r²SCAN predicts that LaCoRuGa2 (I-4m2) has a mean Bader basin volume (La) of 21.4 Å³, a mean Bader basin volume (Co) of 15.6 Å³, a mean Bader basin volume (Ru) of 20.4 Å³ and a mean Bader basin volume (Ga) of 16.7 Å³.

r²SCAN predicts that CrTiN (P4/nmm) has an energy of formation of -1.2 eV per atom.

r²SCAN predicts that Sc3Pd4Al (I4/mmm) has a mean Bader charge (Sc) of 1.62 e, a mean Bader charge (Pd) of -1.51 e and a mean Bader charge (Al) of 1.19 e.

r²SCAN predicts that Sc3Ni3Zn (Cmcm) has a unscreened plasma energy of free electrons of 3.42 eV, a least unscreened plasma energy over polarisations of 2.23 eV, a lowest plasmon of 13.56 eV, a plasmonic quality −ε1/ε2 at 633 nm of 0.08, a sunlight absorbed by an opaque piece of 40 % and a daylight through a 10 nm film of 25 %.

r²SCAN gives LiLaW2O8 (P-1) a cohesive energy with spin-orbit coupling of 6.35 eV/atom.

r²SCAN with spin–orbit coupling predicts that YAgF4 (I41/amd) has a valence spin splitting of 0.00 meV, a valence spin splitting coefficient α of 0.00 eV Å, a conduction spin splitting of 0.00 meV and a conduction spin splitting coefficient α of 0.00 eV Å.

r²SCAN+rVV10 gives RhPtAu2Bi6 (P21/c) a states at the Fermi level per eV per atom of its element (Rh 4d) of 0.60, a states at the Fermi level per eV per atom of its element (Pt 5d) of 0.26, a states at the Fermi level per eV per atom of its element (Au 5d) of 0.12, a states at the Fermi level per eV per atom of its element (Bi 6s) of 0.051 and a states at the Fermi level per eV per atom of its element (Bi 6p) of 0.49.

r²SCAN+rVV10 predicts that TlLuGeSe3 (P21/m) has a nearest neighbours (Ge–Se) of 2.47 Å, a nearest neighbours (Lu–Se) of 2.76 Å and a nearest neighbours (Tl–Se) of 3.20 Å.

r²SCAN predicts that Sr3Sn2N2 (I4/mmm) has a states at the Fermi level of 0.32 per eV per atom.

r²SCAN with spin–orbit coupling gives C4H3NO4S4 (P21/c) a valence spin splitting of 0.00 meV, a valence spin splitting coefficient α of 0.00 eV Å, a conduction spin splitting of 0.00 meV and a conduction spin splitting coefficient α of 0.00 eV Å.

r²SCAN gives PdPtCuAl (Pmmm) a colour CIELAB (L*) of 82, a colour CIELAB (a*) of -1, a colour CIELAB (b*) of 4 and a colour CIELAB (C*) of 4.

r²SCAN gives Ti5Fe4Ni (P4/mmm) a reflectance (450 nm) of 51 %, a reflectance (550 nm) of 51 %, a reflectance (633 nm) of 54 % and a reflectance (650 nm) of 54 %.

r²SCAN predicts that Hf4GeP7 (Pm) has a states at the Fermi level of 0.15 per eV per atom.

r²SCAN gives GaTaO4 (I41md) a mean electron mass of 0.94 electron masses.

r²SCAN+rVV10 predicts that SrHfS3 (R-3) has a mean Bader basin volume (Sr) of 19.4 Å³, a mean Bader basin volume (Hf) of 12.5 Å³ and a mean Bader basin volume (S) of 31.1 Å³.

r²SCAN gives Mn (Im-3m) a states at the Fermi level of 0.71 per eV per atom.

r²SCAN+rVV10 gives VP5O15 (P21/m) a shear modulus of 15.7 GPa, a Young's modulus of 39.5 GPa, a Poisson ratio of 0.26, a density of 2.59 g/cm³, a hydrostatic bulk modulus of 23.4 GPa and a universal anisotropy index of 4.1.

r²SCAN+rVV10 predicts that LiAgPuCl6 (P-31c) has a mean electron mass of 29.00 electron masses.

r²SCAN gives MgAu11 (Cmmm) a nearest neighbours (Au–Au) of 2.87 Å and a nearest neighbours (Mg–Au) of 2.87 Å.

r²SCAN gives CaNi (Pnma) a resistivity times mean free path along worst axis of 45.7 ×10⁻¹⁶ Ω m².

r²SCAN+rVV10 predicts that Y6Ge2AsSe3 (C2/m) has a unscreened plasma energy of free electrons of 3.28 eV, a least unscreened plasma energy over polarisations of 3.15 eV, a lowest plasmon of 0.85 eV, a width of clear window above plasmon of 0.00 eV, a sunlight absorbed by an opaque piece of 63 % and a daylight through a 10 nm film of 45 %.

r²SCAN predicts that AgFe2S3 (P21/c) has an energy above hull of 0.0 meV/atom, a cohesive energy of 4.01 eV/atom and a density of 4.23 g/cm³. As measured, AgFe2S3 (argentopyrite) has a density of 4.269 g/cm³ (298 K, X-ray cell volume).

r²SCAN gives HoAgSe2 (I41md) a density of 7.33 g/cm³. When it is measured, the density is 7.42 g/cm³ (tetragonal, AgYbS2 type, X-ray).

r²SCAN gives YPd4CuZn2 (R-3m) a volume of 16 Å³ per atom.